compound & space group & experiment & theory & shear modulus G [GPa] & Young's modulus E [GPa] \\
\hline
HfGa₅Sm₃O₁₄ & P3 & - & r2SCAN & 49 & 133 \\
NaTl-type ZnLi & - & - & r2SCAN & 29.6 & 73.6 \\
BeNiCoSi & F-43m & - & r2SCAN & 124 & 314 \\
Ga₅Ni₇Nb₂ & P-3m1 & - & r2SCAN & 66 & 176 \\
CdCuSc & P-62m & - & PBEsol & 31 & 84 \\
SiB₃N₃H₄ & P2₁/c & - & r2SCAN+rVV10 & 44 & 107 \\
KSbS2 & C2/c & - & r2SCAN+rVV10 & 9.2 & 24.2 \\
ZrBaTeO₆ & P312 & - & r2SCAN & 37 & 99 \\
BiRbCs₂F₆ & P2₁/c & - & r2SCAN & 9 & 25 \\
BiTaO4 & P2/c & - & r2SCAN & 58 & 151 \\
Nb₂Sn₃CdBa₆O₁₈ & I4mm & - & r2SCAN & 85 & 213 \\
CuCaAs & P6₃/mmc & - & r2SCAN & 50 & 121 \\
Ga₂CoMo₂B₂ & Cmmm & - & r2SCAN & 103 & 268 \\
Zn₁₂Y & I4/mmm & - & r2SCAN & 61 & 151 \\
wulfenite (MoPbO₄) & - & shear modulus 24 GPa, Young's modulus 66 GPa & r2SCAN+rVV10 & 27.8 & 74.7 \\
L21 InPd₂Y & - & - & PBEsol & 36 & 98 \\
Al₂SrTe₄ & I422 & - & r2SCAN+rVV10 & 18.1 & 45 \\
AuBa₂NaO₄ & P4/mmm & - & r2SCAN & 47 & 119 \\
KOCN & Ima2 & - & r2SCAN & 14.6 & 36.7 \\
TiHfO₄ & P2/c & - & r2SCAN & 67 & 178 \\
Zn₂BaN₂ & P-3m1 & - & r2SCAN & 71 & 175 \\
PrB₄C₂ & I4/mmm & - & r2SCAN & 202 & 469 \\
BeNi₂Co₂B₄ & Immm & - & r2SCAN & 123.6 & 309 \\
AuCu3-type Sn₃Pr & - & - & r2SCAN & 21 & 56 \\
ScSbF₆ & R-3 & - & r2SCAN & 14.3 & 26.4 \\
rock-salt CsCl & Fm-3m & CsCl (CsCl type, Pm-3m): shear modulus 9.91 GPa (293 K, Hill average from single-crystal constants, ultrasonic pulse); CsCl (Pm-3m): Young's modulus 25 GPa & r2SCAN+rVV10 & 6 & 17 \\
double perovskite TaScSr₂O₆ & P2₁/c & - & r2SCAN & 91 & 231 \\
PaRhBa₂O₆ & Fm-3m & - & r2SCAN & 67 & 175 \\
ScKP₂O₇ & R3 & - & r2SCAN & 42.2 & 99.4 \\
Ti₄La₄SrO₁₅ & P321 & - & PBEsol & 70 & 184 \\
Sc₃B₂N₃ & Cmmm & - & r2SCAN & 153.4 & 371 \\
GaMoB & Cmcm & - & r2SCAN & 132.8 & 333 \\